| formula | space group | case | theory | remark | result |
|---|---|---|---|---|---|
| NbMoW₅ | Cm | +3% biaxial strain parallel to (001) | TPSS | - | DOS near E_F (about ±0.2 eV) 0.427 states/eV per atom |
| Ni6Cu2Zn | Fmmm | - | HSE | doubtful: the cell isn't fully relaxed | calculated energy gap 0.00 eV |
| C₇H₈N₄Te | P2₁ | - | r2SCAN+D4 | doubtful: it includes the strain energy of another functional's geometry | ΔE_f -0.01 eV/atom |
| Mg2LaTaO6 | R-3 | +3% uniaxial strain along [11-20] | r2SCAN+rVV10 | - | elastic strain energy 7.609 meV atom⁻¹; uniaxial tensile stress (negative in compression) 6.714 GPa |
| V₈W | I4/mmm | - | r²SCAN | - | frequency of the lowest Γ-point optical mode (negative values denote imaginary frequencies) 131.2 cm-1 |
| KReF₆ | Fm3̄m | under uniaxial strain of +3% in the [110] direction, other dimensions fixed | PET-OMat-S (machine-learned potential) | - | elastic strain energy 1.449 meV atom⁻¹; uniaxial tensile stress (negative in compression) 0.610 GPa |
| Cu2CdSiSSe3 | Cm | - | GGA-PBEsol | - | ΔE_f -0.41 eV/atom |
| Mg₂GeSiO₆ | Cc | under uniaxial strain of +2.4% in the [001] direction, other dimensions fixed | rigid-ion Morse (force field) | doubtful: this method may have relaxed the cell to another structure than the given one | elastic strain energy 4.003 meV atom⁻¹; uniaxial tensile stress (negative in compression) 4.531 GPa |